bixbyite indium oxide (space group Ia-3), Ir replacing In (Ir_{In}), net charge 0, on the indium lattice site with 6 In–O bonds of 2.18 Å by r²SCAN (remark: such values missed their lab check) => O 1s core-electron binding energy shift ΔCEBE referenced to defect-free bulk (initial-state model, mean of 6 atoms at a distance of 2.1 Å from the defect centre) 0.25 eV
polar orthorhombic (Pca21) Hf0.5Zr0.5O2 with Mg on 3.12% of the cation sites and compensating vacancies on 1.56% of the O sites, (111) film at -2% biaxial strain, one quasi-random Zr16Hf15MgO63 cell, uniform polarization reversal with the polar and spacer layers swapping roles by GGA-PBEsol (remark: the same calculation in r2SCAN+rVV10 missed its lab check; real films switch at far lower fields) => forward-switching intrinsic Ec, from the steepest gradient of the energy–polarization path 9.0 MV/cm, intrinsic coercive field from the maximum slope of the switching path, backward 5.7 MV/cm
substitutional fluorine impurity (F_O) in amorphous Ga2O3, O site, originally CN = 3 with r(O–Ga) = 1.85, 1.85, 1.96 Å, EC − EF = 0, w.r.t. ½F2 and ½O2 by HISS (remark: a learned potential made the glass; not checked against measurements; one site in one model; the ion has left its site, so it's more like an interstitial near a neutral vacancy) => formation energy in charge state -1 -0.75 eV
gas-phase dissociative ionization e⁻ + SiMe3(OAc) → SiMe3⁺ + OAc + 2 e⁻ by B2GP-PLYP-D3(BJ)//ωB97X-D3(BJ) (remark: not checked against measurements) => reaction threshold energy from thermochemistry at 0 K 11.40 eV